Q: What does HSE06 hybrid DFT give for O-site N near the a-HfO2/a-InGa3Zn2O8 interface (6.4 Å into the amorphous InGa3Zn2O8 from interface 1, at a site bonded to 2 Ga + 1 In) (remark: one site in one model; this method missed its lab check)?
A: The (0/-1) charge transition level above the a-HfO2 VBM is 1.38 eV and the E_c − E(0/-1), amorphous HfO2 is 4.17 eV.